| crystal | case | theory | remark | binding energy (positive if bound) relative to interstitial H 5.7 Å into the amorphous Si3N4 (Fermi level at the CBM of Al0.25Ga0.75N) [eV] |
|---|---|---|---|---|
| interfacial N dangling bond backed by two Si and one Ga, with H added, in Si3N4 on the polar faces of Al0.25Ga0.75N | 1.4 Å into amorphous Si3N4 from interface 1 (metal-polar Al0.25Ga0.75N(0001)/Si3N4) | DFT-HSE06 | one site in one model; a lower structure may be missing; the defect moves or rebonds away from this site; not checked against measurements | -1.32 |